PBEsol predicts that Pt2Pb3Se2Te3 in R3m (remark: without LO-TO splitting) has a highest phonon wavenumber at q = 0 (without LO–TO splitting) of 151 1/cm.
r2SCAN predicts that trigonal InSnSb (indium tin antimonide) in P3m1 (uniaxially strained by +1.5% along [0001]) has a mean density of states in a window of roughly ±0.2 eV centred on EF of 0.367 states/eV per atom and a ⟨vF⟩ of 9.069 10⁵ m/s.
CAM-B3LYP gives trigonal Sr₃Ti₂SnO₉ (strontium titanium tin oxide) in P3̄m1 a calculated band gap Eg of 7.34 eV.
HSE12+SOC gives rhombohedral GaSF in R3m (under an applied pressure of 6 GPa) a calculated band gap Eg of 5.20 eV.
r2SCAN gives orthorhombic BeCd₂Zn₂Se₅ (beryllium cadmium zinc selenide) in Imm2 a me* of 0.14 m₀.
PBEsol predicts that trigonal BaLaSi₂Ge₂ in P3̄m1 has a ρλ along the c-axis of 26.31 10⁻¹⁶ Ω m².
r2SCAN+SOC gives orthorhombic Ag₄Au₂TaNbSe₄S₄ in Pmm2 an atomic volume of 28.0 A^3/atom.
HSE06 predicts that Sr2Mn2OSe2F2 in I4/mmm has a formation energy of -2.52 eV per atom.
r2SCAN predicts that L12 TiRh₃ has a formation energy of -0.68 eV per atom.
r2SCAN gives tetragonal NaCdP (sodium cadmium phosphide) in P4/nmm a formation energy of -0.41 eV per atom.
HISS gives tetragonal YSi₂ (biaxial ε∥ = +0.5%, (001) plane) a mean density of states in a window of roughly ±0.2 eV centred on EF of 0.284 states/eV per atom.
MACE-MPA-0 (machine-learned potential) predicts that rhombohedral CdIn₂HfO₆ (cadmium indium hafnium oxide) in R3 has a formation energy of -2.17 eV per atom.
DD-PBE0 predicts that orthorhombic AgInC₄P₂N₂ in Cmm2 has a calculated minimum direct band gap of 6.041 eV.
PET-OMat-S (machine-learned potential) predicts that tetragonal intermetallic Rh₆CuNiAl₄ in I4/mmm (biaxial ε∥ = -0.75%, (100) plane) (remark: without LO-TO splitting) has a highest phonon wavenumber at q = 0 (without LO–TO splitting) of 362 1/cm.
PBEsol gives tetragonal intermetallic Au₃PtGa₄ in P4/mmm a mean density of states in a window of roughly ±0.2 eV centred on EF of 0.310 states/eV per atom.
DD-r2SCANH gives rhombohedral Al₄C₃ in R3̄m (-4.5% axial strain along [11̄00] at fixed cross-section) a calculated minimum direct band gap of 3.058 eV.